Calculated properties

A (0001)-oriented surface of hexagonal K2Sc8S9 in P63/mmc was studied in r2SCAN+rVV10, where its specific surface energy equals 0.34 J/m2.

A (311)-oriented surface of cubic Laves phase TaBe2 was studied in r2SCAN, where its specific surface energy equals 2.78 J/m2.

Within r2SCAN, the (212) surface of Pt2CuIn in P4/mmm is found to have a specific surface energy of 1.47 J/m2.

Within r2SCAN, a (001)-oriented surface of monoclinic Ag4FeIr3(SO4)8 in C2/m (remark: may be polar) is found to have a specific surface energy of 0.76 J/m2.

Within r2SCAN+rVV10, the (1-11) surface of Y5Ge4Se14 in P1 is found to have a specific surface energy of 0.60 J/m2.

The (11-20) surface of WReBe3Si in P63mc was studied in r2SCAN, where its specific surface energy equals 2.25 J/m2.

Within r2SCAN, a (0001)-oriented surface of rhombohedral Mg5Rh4Hg2 in R-3m (another cut) is found to have a specific surface energy of 1.16 J/m2.

The (132) surface of LiCl·H2O in Cmcm was studied in r2SCAN+rVV10 (remark: perhaps lowered by a distortion), where its specific surface energy equals 0.20 J/m2.

A (130)-oriented surface of orthorhombic Co2HfGe in Cmcm was studied in r2SCAN, where its specific surface energy equals 2.14 J/m2.

Within r2SCAN, a (001)-oriented surface of orthorhombic MgRh2IrSnGe in Pnma is found to have a specific surface energy of 1.32 J/m2.

Within r2SCAN, a (11-23)-oriented surface of rhombohedral BiScO3 in R3c is found to have a specific surface energy of 1.09 J/m2.

Within r2SCAN, a (110)-oriented surface of monoclinic CuInGaO4 in P2/m is found to have a specific surface energy of 0.94 J/m2.

The (02-1) surface of NiGa16TiSn6O40 in P1 (no spin) was studied in r2SCAN, where its specific surface energy equals 1.03 J/m2.

A (101)-oriented surface of tetragonal MoBe12 in I4/mmm was studied in r2SCAN, where its specific surface energy equals 2.36 J/m2.

A (001)-oriented surface of tetragonal CaScGe in P4/nmm was studied in r2SCAN, where its specific surface energy equals 0.57 J/m2.

A (101)-oriented surface of tetragonal Ac3Os4Ge13 in I-4m2 (another cut) was studied in r2SCAN, where its specific surface energy equals 0.97 J/m2.